DFT results

1. AgZrNS (space group Pmmn), (101) surface plane: DFT-r2SCAN surface energy 0.73 J/m²
2. FeIr3 (space group I-43m), (110) surface plane: DFT-r2SCAN surface energy 2.70 J/m²